tetragonal ordered Cd0.8Hg0.2Se (No. 119), +1% biaxial strain parallel to (100) / r²SCAN / elastic strain energy 1.195 meV/atom / average of the two in-plane principal stresses (tension taken as positive) 0.763 GPa